Calculated properties

1. isolated slab with 8 metal-atom layers built from bulk P42/nmc ZrO$_{2}$ in the (112) orientation, hkl in the 3.6 × 3.6 × 5.2 Å cell setting, 1 HF/37 Å² adsorbed on each face: one-shot HSE06 on r2SCAN+rVV10 orbitals and geometries (remark: not checked against measurements; it may have no barrier to the lower form; only metastable) specific surface energy (mean of both faces, relative to the crystal and free HF at 0 K) 0.37 J m⁻², E$_{rel}$ w.r.t. monoclinic P21/c bulk and HF(g) at 0 K 203.8 meV per cation, average adsorption energy E$_{ads}$ per HF molecule, referenced to the clean slab (negative if favourable) -2.849 eV
2. slab model of the orthorhombic Pca21 Hf$_{0.5}$Zr$_{0.5}$O$_{2}$ (101) surface (free-standing, 8 cation layers), polar along c, Hf and Zr ordered in alternate layers, positive face carrying 1 extra NH$_{2}$⁻ and negative face 1 extra H⁺ per 37 Å²: r2SCAN on r2SCAN+rVV10 geometries (remark: not checked against measurements) specific surface energy (mean of both faces, relative to the crystal and free NH3 at 0 K) 1.41 J m⁻², E$_{rel}$ w.r.t. monoclinic P21/c bulk and NH$_{3}$(g) at 0 K 459.1 meV per cation, bulk energy of the parent phase with respect to monoclinic P21/c bulk 54.6 meV per cation, reaction energy relative to the bare film per pair of charges added to the surfaces, with uptake of NH$_{3}$ (negative if favorable) -2.491 eV
3. freestanding (100)-oriented antipolar Pbca HfO$_{2}$ thin film with a thickness of 6 cation layers, ε$_{∥}$ = -1.5% (biaxial), both faces clean, (hkl) in the 10.0 × 5.2 × 5.0 Å setting: one-shot HSE06 on r2SCAN+rVV10 orbitals and geometries (remark: not checked against measurements) specific surface energy (mean of both faces, relative to the equally strained crystal) 2.03 J m⁻², E − E$_{bulk}$(monoclinic P21/c, unstrained) 617.6 meV per cation, relative energy of the identically strained bulk counterpart (unstrained monoclinic P21/c bulk taken as zero) 79.8 meV per cation
4. a free-standing (10-10) film of 6 cation layers cut from wurtzite (P63mc) ZnO, in-plane lattice relaxed, with areas as cut, bare: one-shot HSE06 on r2SCAN+rVV10 orbitals and geometries (remark: not checked against measurements) specific surface energy (mean of both faces) 0.99 J m⁻², relative energy (bulk P63mc wurtzite taken as zero) 172.3 meV per cation